Computed values

Cu2O (Pn-3m), Na on Cu's site next to Na on Cu's site, charge 0, atom: Na with 4 O at 2.20 to 2.38 Å and 3 Cu at 2.64 to 2.79 Å, part of the defect by DFT-r2SCAN -> ground-state partial charge on sodium from Bader analysis 0.84 e
trigonal Ta2N (P-31m), point defect Na_i by DFT-r2SCAN -> net Bader charge of sodium 0.65 e, Na site moment, m(Na) 0 μB, defect relaxation volume 12.6 Å³, shortest Na-Ta interatomic distance 2.31 Å, shortest Na-N interatomic distance 2.38 Å
Na atom inserted into amorphous Pd80Si20, initially placed in the largest voids and relaxed, averaged over sites by DFT-r2SCAN (remark: a learned potential made the glass) -> QTAIM charge of Na at the equilibrium position 0.77 e, Bader atomic volume of Na in the relaxed resting position 7.1 Å³, on-site magnetic moment of sodium in its relaxed configuration 0 μB, shortest Na–X distance (X = any atom), relaxed geometry 2.58 Å
hexagonal NbSi2 (P6_222), sodium diffusion by exchange with a vacancy, occupying the Si lattice site, associated with a missing Si atom by DFT-r2SCAN -> sodium Bader net charge in the minimum-energy state 0.74 e, magnetic moment of the sodium atom in the minimum-energy configuration 0 μB, ΔV_rel (ground state) 5.6 Å³, shortest Na–Nb interatomic distance in the most stable configuration 2.63 Å, shortest Na–Si interatomic distance in the most stable configuration 2.69 Å
Ti2CN (I41/amd), Na migration by the vacancy mechanism, an ordered alloy, on Ti's site, paired with a vacancy of Ti by DFT-r2SCAN -> net Bader charge of the Na atom in the transition state 0.79 e, magnetic moment of Na at the transition state 0 μB, transition-state relaxation volume 7.5 Å³, minimum Na-N distance at the transition state 2.14 Å, minimum Na-C distance at the transition state 2.18 Å, minimum Na-Ti distance at the transition state 2.38 Å
MgO (Fm-3m), F on O's site next to Na on Mg's site, charge 0, atom: Na with 5 O at 2.19 to 2.21 Å and 1 F at 2.22 Å, part of the defect by DFT-r2SCAN -> ground-state partial charge on sodium from Bader analysis 0.82 e